Simulation summary

MgHgSeTe [Pmm2] was studied in PBEsol, where its density equals 5.852 g/cm3, its average nearest-neighbor distance equals 2.662 Å, its length of lattice vector a equals 4.451 Å, its length of lattice vector b equals 4.472 Å, its unit-cell parameter c equals 6.151 Å and its average nearest-neighbor distance at the 4-coordinate Mg site equals 2.681 Å.
Within HSE03, NbSeS [P-6m2] is found to have a calculated band gap of 0.0 eV.
Within PBE+U, VLi<sub>5</sub>O<sub>4</sub>F [Cm] is found to have a net magnetic moment μ of 0.0 μB per atom.
Within vdW-DF-cx, Sn<sub>4</sub>Ag<sub>3</sub>Au [Pmma] is found to have an E<sub>form</sub> of 0.0 eV atom⁻¹.